{"compound": "polar α-In2Se3-type monolayer Ga2Se3 carrying a GaSe-type AlSe monolayer on top", "system": "1×1 on 1×1 cells, the polar layer strained to fit, as the polar layer's dipole switches from away from GaSe-type AlSe to toward it", "method": "HSE06 on r2SCAN+rVV10 geometries", "remark": "not checked against measurements", "change in the conduction band offset (GaSe-type AlSe's edge minus the polar layer's) [eV]": -1.401, "change in the mean electrostatic potential at GaSe-type AlSe's atoms relative to the polar layer's [V]": 1.309}